First-principles data

- tetragonal Zn3BeSe4 (zinc beryllium selenide) (I-42m, No. 121), Al at the Be position, Δμ at the growth limit of lowest defect ΔH_f: r²SCAN with HSE06 band edges formation energy with Fermi level in mid gap -0.08 eV
- Mg3N2 (Ia-3), (110) surface, ending in Mg2N over Mg2N2, from the bulk band edges: r2SCAN ionization energy 4.55 eV
- rhombohedral CaSc2TiO6 (calcium scandium titanium oxide) (R3, No. 146), La at the Ca position: r²SCAN with HSE06 band edges (remark: further charges may be stable) zero phonon line (hole capture at charge 0) 4.18 eV, relaxation energy (hole capture at charge 0) 0.93 eV, mean phonon energy (hole capture at charge 0) 71 meV, lower bound on the Huang Rhys factor (hole capture at charge 0) 13.2, classical barrier to nonradiative capture (hole capture at charge 0) 2.83 eV, emission peak if radiative (hole capture at charge 0) 3.25 eV
- D8m W5Si3(110) surface, half a layer of Si termination above 2 W: r2SCAN work function 4.80 eV
- 3C-SiC (F-43m, No. 216), B at the Si position paired with B at the Si position: r2SCAN lowest energy found relative to the nearest pair (charge -2, 4.36 Å apart) -0.20 eV
- monoclinic Sr2CaTeO6(010) surface (P21/c, No. 14), O termination above O and SrO, from the bulk band edges: HSE06 ionization energy 7.22 eV
- MnIBr4 (C2/c): r²SCAN+U+rVV10 formation energy -0.58 eV per atom
- Ir0.746Cu0.254 (Fm-3m), random alloy: r2SCAN mixing energy 83.4 meV/atom, interaction parameter 0.440 eV per shared site, density 19.36 g/cm³, volume above Vegard's law 1.6 %
- CdZnSe2 (P-4m2), In on Cd's site, in the growth that favours it most: r²SCAN+rVV10 with HSE06 band edges formation energy with Fermi level in mid gap -0.25 eV
- hexagonal CaCuAs (calcium copper arsenide) (P63/mmc, No. 194), vacant Ca site: HSE06 transition level above valence band (0/-1) 0.00 eV, transition level below conduction band (0/-1) 0.52 eV, transition level above valence band (-1/-2) 0.03 eV, transition level below conduction band (-1/-2) 0.49 eV
- stannite Cu2ZnGeSe4 (I-42m), Cr on Zn's site, in the growth that favours it most: r²SCAN with HSE06 band edges formation energy with Fermi level in mid gap 0.91 eV
- beta-Si3N4, C at the Si position paired with a vacant N site: HSE06 (remark: C_Si–v_N(-3) can rearrange into a lower defect; C_Si–v_N can rearrange into a lower defect) transition level above valence band (-2/-3) 4.76 eV, transition level below conduction band (-2/-3) 1.01 eV
- Si, substitutional Au atom: HSE06 (remark: another spin is within 0.1 eV) net spin moment (charge +1) 2 μB, net spin moment (charge 0) 3 μB, net spin moment (charge -1) 0 μB
- antifluorite K2PtCl6, Li interstitial: r²SCAN+rVV10 with HSE06 band edges (remark: further charges may be stable) emission width at 300 K (hole capture at charge 0) 0.53 eV
- CuHg2GaS4 (I-4): r2SCAN formation energy -0.46 eV per atom
- Na3HoCl6 (P21/c), (010) surface, ending in Cl over Cl: r²SCAN+rVV10 (remark: 4f levels left out) filled surface states above valence top 0.33 eV, tensile surface stress averaged over directions 0.1 N/m
- high-temperature clinoenstatite (MgSiO3) (C2/c, No. 15), Cl at the O position, 8f site at (0.12, 0.25, 0.16): r²SCAN with HSE06 band edges (remark: further charges may be stable) transition level above valence band (+1/-1) 5.32 eV, transition level below conduction band (+1/-1) 1.26 eV
- rhombohedral Cu6Ge (copper germanide) (R-3m, No. 166), (11-20) face, Cu6Ge termination above Cu6Ge: r2SCAN outer atoms move out from slab middle (Cu) -0.07 Å, outer atoms move out from slab middle (Ge) 0.27 Å
- wurtzite BeO (P63mc), F on O's site next to Li on Be's site: HSE06 net spin moment (charge +1) 1 μB, net spin moment (charge 0) 0 μB, net spin moment (charge -2) 0 μB
- MgSc2S4 (Fd-3m), Mg vacancy, in the growth that favours it most: r²SCAN with HSE06 band edges formation energy with Fermi level at valence band top (charge +3) 0.64 eV, formation energy with Fermi level at valence band top (charge +2) 0.81 eV, formation energy with Fermi level at valence band top (charge -2) 3.75 eV
- rhombohedral TlBiTe2 (thallium bismuth telluride) (R-3m, No. 166), native Tl interstitial, Δμ at the growth limit of lowest defect ΔH_f: r²SCAN+rVV10 with HSE06 band edges formation energy with Fermi level at valence band top (charge +1) 0.96 eV, formation energy with Fermi level at valence band top (charge 0) 1.62 eV
- orthorhombic Th2O(PO4)2 (Cmce, No. 64), N at the O position, 16g site at (0.17, 0.18, 0.42): r²SCAN with HSE06 band edges zero phonon line (electron capture at charge 0) 4.46 eV, relaxation energy (electron capture at charge 0) 1.34 eV, mean phonon energy (electron capture at charge 0) 75 meV, lower bound on the Huang Rhys factor (electron capture at charge 0) 17.9, classical barrier to nonradiative capture (electron capture at charge 0) 1.81 eV, emission peak if radiative (electron capture at charge 0) 3.12 eV
- YCo2In (Pmma), neutral Co vacancy, site 2e at 0.25 0 0.92, Co-rich: r2SCAN formation energy 1.05 eV
- orthorhombic AgNb3O8 (silver niobium oxide) (Ibam, No. 72), W at the Nb position, crystallographic position 8j, x/a = 0.24, y/b = 0.23, z/c = 0: DD-RSH-CAM (remark: further charges may be stable) transition level above valence band (+1/0) 2.97 eV, transition level below conduction band (+1/0) 0.79 eV
- tetragonal Al4C2SeS (I-4, No. 82), N at the S position: r²SCAN with HSE06 band edges (remark: further charges may be stable) unpaired electrons (charge 0) 1, unpaired electrons (charge -1) 0.00
- rhombohedral Mg-Ni-Ga compound Mg2Ni3Ga(10-11) surface (R-3m, No. 166), half a layer of Ni termination above Mg: r2SCAN tensile surface stress averaged over directions 0.9 N/m
- B2AsP (P-4m2), As on B's site: r²SCAN with HSE06 band edges zero phonon line (electron capture at charge +2) 0.96 eV, relaxation energy (electron capture at charge +2) 0.19 eV, mean phonon energy (electron capture at charge +2) 46 meV, lower bound on the Huang Rhys factor (electron capture at charge +2) 4.2, classical barrier to nonradiative capture (electron capture at charge +2) 0.78 eV, emission peak if radiative (electron capture at charge +2) 0.77 eV
- diamond-cubic C, diffusion of interstitial Ga, charge state +1: r2SCAN migration barrier (along [0 1 1]) 3.51 eV
- rocksalt SrO(210) surface (Fm-3m, No. 225), half a layer of SrO termination above SrO: r2SCAN surface energy 1.03 J/m²
- tetragonal AgCuZnSiTe4(001) surface (I-4, No. 82), Cu (out of AgCu) termination above 2 Te, from the bulk band edges: r²SCAN+rVV10 electron affinity 4.12 eV
- monoclinic MgSnAsP(010) surface (Cc, No. 9), Mg termination above SnAsP: r²SCAN+rVV10 empty surface states below conduction bottom 0.26 eV, tensile surface stress averaged over directions 0.6 N/m
- Ba2Hf3O8 (C2/m), Hf vacancy, site 4h at 0 0.26 0.5: r²SCAN with HSE06 band edges (remark: further charges may be stable) emission width at 300 K (electron capture at charge -3) 0.69 eV